First-principles data

When CuAg3Co3Pt in P-4m2 is calculated with DFT (PBEsol), the magnetization M is 0.67 μB/atom.
When Cr2CaS4 in P2/m (++− spin pattern) is calculated with TASK, the magnetization M is 0.29 μB/atom.
When Cu3SrGe4O12 in Im-3 (+2% equibiaxial strain in (001), other strain components zero) is calculated with r2SCAN meta-GGA (remark: doubtful), the magnetization M is 0.15 μB/atom.
We ran MS1 on CoTiGe in P-62m (under 5 GPa) and found that its magnetization M is 0.32 μB/atom.